We ran DD-PBE0 on HSE06 geometries on the Hf_{Al}–Zr_{Al} pair in w-AlN (-1 charge state, S = 1/2, symmetry close to Cs) and found that its net spin on all the Al atoms is 0.22 electrons, its net spin on all the Hf atoms is 0.20 electrons, its net spin on all the N atoms is 0.28 electrons and its net spin on all the Zr atoms is 0.30 electrons.

When a surface N atom (bonded to 3 Ga, and to Si of the adsorbate; level with the adsorbate-free surface's top heavy atom) beside reacted SiH4 (split into SiH3 (on N) and H (on Ga)) on clean GaN(10-10) (surface concentration Γ = 1.01 nm⁻²) is calculated with r2SCAN on r2SCAN+rVV10 geometries (remark: other products may be lower), the Bader charge of N (ground state) is -1.89 e and the Bader charge of N (with the core hole, counting its charge) is -1.51 e.

When F occupying the oxygen site in amorphous 3:1:1 In-Ga-Zn oxide (O site, original bond lengths 2.07 Å (Zn) and 2.12, 2.16, 2.22 Å (In)) is calculated with HSE06 (relaxed in HSE06) (remark: a learned potential made the glass; not checked against measurements; one site in one model), the Fermi level, counted upwards from the conduction band minimum, at which the ion takes two electrons and parts into a neutral O vacancy and a distant ion (charge +1) is 0.64 eV.

When the Al_{Hf}–V_{O} pair in m-HfO2 (at the O site with 4 Hf neighbors (average distance 2.20 Å), spin moment 0 μB in the -1 charge state and 1 μB in the -2 charge state) is calculated with DD-r2SCAN (remark: the pair isn't bound at some charges; the host also self-traps holes; such values missed their lab check), the vertical emission energy if radiative (hole capture at charge -2) is 5.18 eV.